Computed values

r2SCAN predicts that N$_4$TiZr$_2$ in Pca2$_1$ (NM calculation) has an E$_{form}$ of -1.73 eV/atom. r2SCAN gives Gd$_4$O$_5$ in P2 a net magnetization of 0.00 μ_B/atom. r2SCAN+rVV10 predicts that Fe3Ni3Sb4 in C2/m (remark: the magnetic order is undecided) has a net magnetization of 0.82 μ_B/atom. r2SCAN gives ZrTa2Zn in P4/mmm a calculated bandgap of 0.00 eV. r2SCAN+rVV10 gives CuPdTe$_3$ in P4/nmm an E$_{form}$ of -0.11 eV/atom. r2SCAN+U gives AgO$_7$P$_2$V in P2$_1$/c a theoretical density of 4.19 g/cc and an energy relative to the most stable decomposition products of -1 meV per atom. r2SCAN+rVV10 gives InO$_3$Sb in C2/c an E$_{form}$ of -1.65 eV/atom. r2SCAN gives BiMoO$_4$ in C2/c a volume of 13.5 A^3/atom. r2SCAN+rVV10 predicts that SnNbSe4 in P3m1 has a volume of 24.5 A^3/atom. r2SCAN+U+rVV10 gives F$_8$MoV in P$\bar{1}$ (remark: the magnetic order is undecided) a net magnetization of 0.30 μ_B/atom. Measurements on CuInTe2 (I-42d) find a cohesive energy of 2.78 eV per atom (mass spectrometry). Measurements on CuInTe2 (chalcopyrite, I-42d) find a density of 6.1 g/cm³. r2SCAN+rVV10 predicts that CuInTe2 in P-3m1 (no spin) has a theoretical density of 5.92 g/cc, a cohesion energy of 3.19 eV/atom and a N(E$_F$) of 0.166 per eV per atom. rev-vdW-DF2 predicts that GeAs2S in R3m has a calculated bandgap of 0.00 eV. r2SCAN+U gives CoHO$_2$ in R3m (NM calculation) a calculated minimum direct energy gap of 2.85 eV. r2SCAN predicts that Ga$_2$Si in P$\bar{1}$ has a volume of 20.2 A^3/atom. r2SCAN+rVV10 predicts that AgTa$_2$Te$_4$ in C2/m (NM calculation) has a volume of 26.0 A^3/atom. r2SCAN predicts that the (101) face of CoCr$_2$P$_3$ in Pnma has a surface energy of 1.69 J m⁻².